Within PBEsol, the (100) surface of As2GaIn4Sb3 (Imm2) (6.7 Å thick) (remark: doubtful: the gap is so narrow that the bands may be crossed or inverted) is found to have a calculated energy gap of 0.10 eV.
Within r2SCAN, the (010) surface of In2N3Sc (Immm) (7.0 Å thick) is found to have a surface energy of 1.02 J/m².
A neutral hydrogen vacancy defect (VH) in matlockite-type CaClH (48-atom host supercell, chemical potentials taken from the elemental phases) was studied in r²SCAN+D4, where its formation energy equals 1.55 eV.
Within HSE06, the (110) surface of CuTaZn2 (P4mm) (4.0 Å thick) is found to have a density of electronic states g(E) within roughly 0.2 eV on either side of the Fermi level of 0.370 states/eV per atom.
Aluminum-site zinc (ZnAl) in AlMoRu (I4mm) (sublattice concentration 1/9) was studied in r2SCAN, where its density of electronic states g(E) within roughly 0.4 eV on either side of the Fermi level equals 0.505 states/eV per atom.
Lanthanum-site hafnium (HfLa) in Ga2LaSc (P4/mmm) (sublattice concentration 1/8) was studied in r²SCAN+SOC, where its density of electronic states g(E) within roughly 0.4 eV on either side of the Fermi level equals 0.579 states/eV per atom.
Silver-site cadmium (CdAg) (next to 4 Ag and 8 Al) in Ag3Al5 (P-4m2) (sublattice concentration 1/12) was studied in PBEsol, where its ΔE_sub equals 0.44 eV.
Within PBEsol, the (101) surface of Hg2S4Si (I-42m) (10.1 Å thick) is found to have an ionization potential of 6.17 eV.